Crystal & Symmetry & Method & Result \\
\hline
tetragonal ScZrV$_{2}$Sb$_{2}$ & I4mm & DFT (r2SCAN) & interband ε2 (0.5 eV) 36; interband ε2 (0.75 eV) 29; interband ε2 (1 eV) 26; interband ε2 (1.25 eV) 24; interband ε2 (1.5 eV) 24; interband ε2 (2 eV) 18 \\
LuFe4Al8 & I4/mmm & DFT (r2SCAN) & interband ε2 (0.5 eV) 57; interband ε2 (0.75 eV) 37; interband ε2 (1 eV) 31; interband ε2 (1.25 eV) 30; interband ε2 (1.5 eV) 21; interband ε2 (2 eV) 17 \\
cubic TiFeZn$_{4}$ & F$\bar{4}$3m & DFT (r2SCAN) & interband ε2 (3 eV) 10; interband ε2 (5 eV) 15 \\
rhombohedral Nd$_{3}$Pt$_{2}$ & R$\bar{3}$ & DFT (r2SCAN) & interband ε2 (3 eV) 8.6; interband ε2 (5 eV) 7.6 \\